Calculated properties

## amorphous phase of Hf2Si2O5N2, reaction Si-O + NH3 → Si-NH2 + H-O of one molecule with one Si-O bond, min. found across such bonds
rev-vdW-DF2 on r2SCAN+rVV10 geometries results
remark: barely checked against measurements; a learned potential made the glass; probably about 0.2 eV too low, to judge by coupled cluster on molecules; the search is unsure in glasses with a metal
relative TS energy ΔETS (w.r.t. the gas-phase reactant and guest-free glass): 0.52 eV

## α-Al2O3 (R-3c), Ga on Al's site next to a vacancy of O, in its lowest form at each charge
DD-r2SCAN results
remark: the supercell may bias an open shell's anisotropy; not checked against measurements
minimum principal component of the elastic dipole tensor, charge state -1, Fermi level at the valence band maximum (positive for expansion): 4.0 eV
median eigenvalue of Pij for q = -1 and EF = Ev (positive = lattice expansion): 7.1 eV
highest elastic dipole principal value for the defect with charge -1, Fermi level at the top of the valence band (expansion positive): 19.2 eV

## one additional O atom incorporated in an amorphous Ni55W45 matrix, one amorphous cell, bottleneck saddle of the minimum-barrier percolation path, Ni 1.85 Å, W 2.01 Å, W 2.10 Å, W 2.25 Å nearby, zero-point energy excluded
r2SCAN results
remark: not checked against measurements; a cell of the glass isn't fully settled; the settled glass's own saddles weren't calculated, which makes the barrier unsure; for H in metallic glasses such barriers are mostly above the measured ones; a learned potential made the glass
Ea,perm (per atom, vs. triplet O2 gas): -0.51 eV

## the gas-phase protolysis Mo(CH2CHCH2)4 + HI → Mo(CH2CHCH2)3I + CH3CHCH2
ωB97X-D3(BJ) results
internuclear separation of the reacting Mo–C bond in the first reactant: 2.29 angstrom
Mayer bond index for the Mo-C bond that reacts in the first reactant: 1.93
Hirshfeld charge of Mo in the first reactant: 0.48 e
d(H–I) of the reacting bond in the second reactant: 1.61 angstrom
BO_Mayer(H–I) of the reacting bond in reactant 2: 0.99

## hydroxylated anatase TiO2(001), with 4.7 terminal OH per nm², surface O atom (bonded to 2 Ti, and to Hf of the adsorbate; 0.9 Å below the adsorbate-free surface's top heavy atom) beside intact adsorbed HfI4, coverage 0.78 per nm²
r2SCAN on r2SCAN+rVV10 geometries results
remark: the real surface's full reconstruction is left out
atoms-in-molecules (AIM) charge on O in the ground state: -1.22 e
atoms-in-molecules (AIM) charge on O with the core vacancy present and its charge counted: -0.78 e

## amorphous In-Ga-Zn oxide (In:Ga:Zn = 1:1:4), Ga atom (bonded to 5 O at 1.82 to 2.10 Å), defect-free, quenched sample 6
HSE06 on r2SCAN geometries results
remark: such values missed their lab check; a learned potential made the glass
C_Q(⁷¹Ga): -23.4 MHz

## freestanding Hf0.5Zr0.5O2 membrane with (111) faces and 6 cation layers, derived from the polar oIII polymorph (Pca2_1), polar axis c, Hf and Zr in alternate planes, with 1 × (OH⁻ added on the positive face and H⁺ added on the negative face), doped with 2 La for Hf and 1 O vacancy per 45 Å² cell, dopants in the outermost cation layer at the polarization's negative face
LDA on r2SCAN+rVV10 geometries results
remark: not checked against measurements
solution energy (hexagonal La2O3 consumed, monoclinic HfO2 formed): -0.868 eV per La

## solid Ti2(thd)2(OiPr)6, hypothetical molecular crystal, packing as in the Hf analogue, space group P-1, 1 formula unit per primitive cell, disorder removed by choosing one ordered arrangement
r2SCAN-D4//rev-vdW-DF2 results
remark: the same calculation in rev-vdW-DF2 missed its lab check on differences between like compounds; melting and decomposition are ignored; this method overstates metal-organics' vapor pressures, on average over tenfold; a very soft mode may overstate the entropy and pressure
log10 vapour pressure (Pa) at 25 °C: -4.4
log10 vapour pressure (Pa) at 125 °C: 2.1
log10 vapour pressure (Pa) at 175 °C: 4.2
log10 vapour pressure (Pa) at 225 °C: 5.9
subl. temp. (VP = 1 mmHg): 399 K

## TiN(111) with a full NH adlayer extending the nitrogen sublattice, surface N atom (bonded to 3 Ti, and to Si of the adsorbate; 0.2 Å above the adsorbate-free surface's top heavy atom) beside the adsorbed product of the step N-H* + SiCl4 → N-SiCl3* + HCl, θ = 1.08 nm⁻²
r2SCAN on r2SCAN+rVV10 geometries results
remark: an idealized termination; the product may have lower forms
atoms-in-molecules (AIM) charge on N in the ground state: -1.92 e
atoms-in-molecules (AIM) charge on N with the core vacancy present and its charge counted: -1.55 e

## OH-terminated α-cristobalite SiO2(101) with 4.9 single Si-OH groups per nm², band of the S-H stretch of SH bonded to Hf (one mode per cell) at the reacting site after the step O-Hf(OMe)3* + H2S → O-Hf(OMe)2(SH)* + MeOH (earlier: Hf(OMe)4 monomer binds at O-H and loses OMe as MeOH), 1.6 nm² surface cell
rev-vdW-DF2 results
remark: not checked against measurements; the product may have lower forms
per-cell infrared absorption intensity for light polarized normal to the surface: 0.1 km/mol

## hydroxylated rutile SnO2(110), with 4.7 terminal OH and 4.7 bridging OH per nm², ordered monolayer of the silanetriol C10H7F17O3Si (O-H* + R-Si(OH)3 → O-Si(OH)2R* + H2O, R = 1H,1H,2H,2H-perfluorodecyl)
r2SCAN+rVV10 on rev-vdW-DF2 geometries results
remark: not checked against measurements; sensitive to the slab's thickness; the silanes aren't cross-linked; a small difference, which magnifies errors
differential reaction energy per molecule from 2.33 to 3.11 molecules/nm² (negative = favorable): -1.3 eV

## a-In–Ga–Zn–O with cation ratio In:Ga:Zn = 3:1:1, In atom (bonded to 5 O; 3.57 Å from the defect) at interstitial H (charge -1; as H on metal; nearest metals Ga at 1.8 Å, In at 1.9 Å, Zn at 3.0 Å, In at 3.4 Å and In at 3.4 Å)
HSE06 on r2SCAN geometries results
remark: such values missed their lab check, which had only other elements; a learned potential made the glass; usually not the lowest form at this charge
quadrupole coupling constant C_Q of ¹¹⁵In: -231 MHz

## HfSiO4 (#141), Bi at the Hf position (Bi_Hf), spin magnetic moments of 1 and 0 μB in charge states 0 and -1, respectively
r2SCAN results
remark: this method missed its lab check
trap level Et − Ev (−/0): 1.41 eV
trap depth Ec − Et (−/0): 4.59 eV

## nitrogen on the oxygen site with added fluorine near the interface of a-HfO2 on a-In2O3, 0.6 angstroms inside the In2O3 (amorphous) from interface 1
TASK results
remark: one site in one model; a metastable level in HSE06; the glass itself may hold the carrier; the defect moves or rebonds away from this site; an unsure charge correction; its depth differs with its charge; the same calculation in HSE06 missed its lab check
trap energy ET − EV for the +4/+3 transition, with respect to the a-In2O3 valence band: 1.68 eV

## on-surface decomposition of Al(CH3CH(CH2)CH3)2Cl* to Al(CH3CH(CH2)CH3)2* and Cl* on D0₂₃ ZrAl3(110) with Al termination
RPBE//rev-vdW-DF2 results
remark: this method puts whole depositions too far uphill
ΔrE for separately adsorbed species: -0.24 eV

## [In(H2PO4)3(H2O)3](aq), octahedral, singlet, ligand bound by 3 phosphoryl O, protonated at phosphoryl O ×6; ligand, in any protonation state: phosphate
B3LYP-D4/C-PCM with 12 explicit outer waters results
mean In–O_phosphoryl distance: 2.149 angstrom
average In–OH₂ bond length: 2.216 angstrom
no. of H-bonds donated to outer H₂O: 7
number of hydrogen bonds accepted from outer-sphere water molecules: 7

## clean (111) surface of Cu2O, surface Cu atom (bonded to 2 H and O, and to B of the adsorbate; 0.5 Å below the adsorbate-free surface's top heavy atom) beside reacted B2H6 (rearranged), θ = 0.81 nm⁻²
r2SCAN ΔSCF on r2SCAN+rVV10 geometries results
remark: its lab check passed, but had no case like this; another termination may be more stable; the surface is metastable, as it has a lower form; includes a rearrangement of the slab; its calibration, in a metal, may not carry over; other products may be lower; less sure for a transition metal in a compound
binding energy Eb of the copper 2p3/2 level with respect to the vacuum level of the surface without adsorbates (calibrated to one measured line): 937.88 eV

## surface step cyclo[CH(SiI2)CHCHCHCH]* → (Cp)* + SiI2* on the Si-terminated ZrSi2(021) surface (axes c < a < b)
rev-vdW-DF2 results
remark: not checked against measurements
ΔrE for separately adsorbed species: -0.50 eV

## pristine Rh(111), surface Rh atom (bonded to 9 Rh, and to C of the adsorbate; 0.1 Å above the adsorbate-free surface's top heavy atom; one of 2 alike) beside intact adsorbed Pt(MeCp)Me3, θ = 1.01 nm⁻²
PBEsol ΔSCF on r2SCAN+rVV10 geometries results
remark: its lab check passed, but had no case like this; partly dissociated, with a bond stretched by over 18%
Rh 3d5/2 core-level binding energy relative to EF (calibrated against one experimental peak): 306.89 eV
Rh 3d5/2 relative binding energy (substrate line set to zero): -0.32 eV

## c-BP, W at the B position (W_B), uncharged, spin magnetic moment 1 μB
HSE06 results
remark: rough, as its electronic state depends on the k-points; the force constants are rough
W self-force constant along the softest principal axis: 30.0 eV/Å²
intermediate principal on-site spring constant k_mid of tungsten: 31.7 eV/Å²
on-site force constant of W along the stiffest direction: 31.7 eV/Å²

## cubic La2O3, Nb at the La position (Nb_La), at the 24d position, 6 × O at ⟨d⟩ = 2.45 Å
HSE06 results
remark: a charge may not be stable
lowest value of q among the stable charge states: -2 e

## pristine Ta(110), Si atom (bonded to 2 N and 2 C) of intact adsorbed SiMe2(NMe2)2, θ = 0.81 nm⁻²
PBEsol ΔSCF on r2SCAN+rVV10 geometries results
remark: not checked against measurements; at best metastable, as a reacted form is lower
core-level Si 2p3/2 binding-energy shift (relative to Si bonded to 2 N and 2 C in gaseous SiMe2(NMe2)2, after adding the adsorbate-free surface's work function): 0.98 eV

## Sb_1 on clean InAs(110)
transition-state theory on HSE06//r2SCAN+rVV10 with r2SCAN+rVV10's prefactor results
remark: the same calculation in r2SCAN+rVV10 missed its lab check on barriers; the prefactor is assumed, and may be tenfold off
single-path hopping rate in the most favorable direction at 25 °C: 6.7e+06 s⁻¹
single-path hopping rate in the most favorable direction at 100 °C: 9.1e+07 s⁻¹
single-path hopping rate in the most favorable direction at 250 °C: 1.8e+09 s⁻¹
single-path hopping rate in the most favorable direction at 400 °C: 9.3e+09 s⁻¹

## Pd (#225), He at a vacancy trap site, He coordinated by 12 Pd
r2SCAN+rVV10 on rescaled r2SCAN geometries results
remark: not checked against measurements; run without spin, though r2SCAN would give the crystal moments
vacancy trapping energy of interstitial helium neglecting zero-point energy (positive when trapping is favorable): 2.66 eV
trapping energy of interstitial helium at the vacancy (positive if trapping is favourable, including r2SCAN zero-point energy): 2.68 eV

## Ni2Al3 (P-3m1), Bi migration by the vacancy mechanism, on Al's site, paired with a vacancy of Al
PBEsol on r2SCAN geometries results
remark: the same calculation in r2SCAN missed its lab check; an upper bound
activation energy of diffusion at a fixed vacancy concentration: 0.45 eV

## solid Fe(C10H14O2)(CO)3 (C10H14O2 has SMILES CC(=O)OC1=CC(C)(C)CC=C1), molecular solid crystallizing in P-1, primitive cell containing 2 formula units
rev-vdW-DF2 results
crystal density: 1.567 g/cc
lowest non-acoustic phonon frequency at the Gamma point: 30 cm⁻¹

## OH-terminated amorphous InGaZnO4 (6.9 OH nm⁻²), band of the Si-H stretch of SiH2 bonded to two O (the higher in wavenumber of 2 such; one mode per cell) at the reacting site after the step O-H* + O-SiH2(NEt2)* → (O)2SiH2* + HNEt2 (earlier: SiH2(NEt2)2 binds at O-H and loses NEt2 as HNEt2), 1.2 nm² surface cell
rev-vdW-DF2 results
remark: not checked against measurements; one small patch, and a learned potential made the glass; the product may have lower forms
per-cell infrared absorption intensity for light polarized normal to the surface: 96 km/mol

## gaseous GeMe3(SiMe3), name: trimethyl(trimethylsilyl)germane
binary-encounter-Bethe (BEB) theory on G0W0 levels//ωB97X-D3(BJ) results
remark: not checked against measurements
rate coefficient for ionization by electron impact (Maxwell–Boltzmann distribution, k_BT_e = 2 eV): 7.6e-16 m³/s
rate coefficient for ionization by electron impact (Maxwell–Boltzmann distribution, k_BT_e = 3 eV): 6.1e-15 m³/s
rate coefficient for ionization by electron impact (Maxwell–Boltzmann distribution, k_BT_e = 5 eV): 3.9e-14 m³/s
rate coefficient for ionization by electron impact (Maxwell–Boltzmann distribution, k_BT_e = 10 eV): 2e-13 m³/s

## gas-phase dissociative electron attachment e⁻ + SnCl2(NEtMe) → SnCl2 + NEtMe⁻
CCSD(T)//ωB97X-D3(BJ) results
remark: not checked against measurements
thermochemical threshold at 0 K: 0.45 eV

## bond-breaking step MoO2I2* → MoOI2* + O* on zinc-precovered molybdenum (110), 14.3 Zn nm⁻², supercell area of 1.12 nm²
rev-vdW-DF2 results
remark: DFT didn't follow the whole path
dTS(Mo-O), breaking bond: 3.00 angstrom
transition-state imaginary-mode wavenumber with immobile slab atoms, sign dropped: 28 cm⁻¹
Q_ads^TS (Bader, net): -1.34 e
change in forward activation energy on including zero-point energy: -0.01 eV

## hydroxyl-terminated wurtzite ZnO(0001) with bridging OH at a surface density of 5.6 nm⁻², intact adsorbed SiHCl3, θ = 0.92 nm⁻²
r2SCAN on r2SCAN+rVV10 geometries results
remark: the slab has an unscreened polarization field; at best metastable, as a reacted form is lower; a bond of the surface opens
vacuum level with the adsorbate relative to that of the adsorbate-free surface: 1.67 eV

## the reaction SiH2I2* → SiH2I* + I* on Co/Si-terminated CoSi(100) precovered with 5.1 I per nm², 1.17 nm² cell
harmonic transition-state theory on rev-vdW-DF2 results
remark: this method missed its lab check on clean surfaces' barriers; it may split as it lands; the layer rearranges into a higher form than its reference, and a lower one may exist; the search may have missed a lower arrangement of the layer; only an estimate, as no saddle converged
log10 k_fwd (s⁻¹) at 200 °C: -0.8
log10 k_fwd (s⁻¹) at 300 °C: 1.4
log10 k_fwd (s⁻¹) at 400 °C: 2.9